First-principles data

At the RPBE level, the (01$\bar{1}$1) Fe$_2$Al surface [P$\bar{3}$m1] shows an O adsorption energy (RPBE) of -0.65 eV. According to RPBE, In3AgPdRh4Mn3(001) surface [P4/nmm] has an O adsorption energy (RPBE) of 0.76 eV, a CO adsorption energy (RPBE) of -0.64 eV and an energy of adsorption of O minus that of CO using the Hammer–Hansen–Nørskov revised PBE (RPBE) functional of 1.40 eV. At the RPBE level, the (0001) surface of Sn2Se3 [R-3m] (slab: large) shows an O adsorption energy (RPBE) of 2.19 eV. At the RPBE level, the (001) Pd$_7$SnSi$_2$ surface [I4/mmm] shows an O adsorption energy (RPBE) of 1.27 eV, a CO adsorption energy (RPBE) of -0.95 eV and an energy of adsorption of O minus that of CO using the Hammer–Hansen–Nørskov revised PBE (RPBE) functional of 2.22 eV. According to RPBE, the (001) NiBi$_4$ surface [P4/nbm] has an O adsorption energy (RPBE) of 1.36 eV, an OOH adsorption energy (RPBE) of 4.19 eV and an energy of adsorption of O minus that of OOH using the Hammer–Hansen–Nørskov revised PBE (RPBE) functional of -2.83 eV. At the RPBE level, the (112) MnIrGa$_2$ surface [I4/mmm] (slab: large) shows an O adsorption energy (RPBE) of 0.02 eV. At the RPBE level, the (101) tetragonal Pt$_3$Al surface [P4/mbm] shows an O adsorption energy (RPBE) of 0.72 eV, a CO adsorption energy (RPBE) of -1.64 eV and an energy of adsorption of O minus that of CO using the Hammer–Hansen–Nørskov revised PBE (RPBE) functional of 2.36 eV. According to RPBE, the (0001) surface of CsC9 [P63/mmc] has an O adsorption energy (RPBE) of 1.36 eV.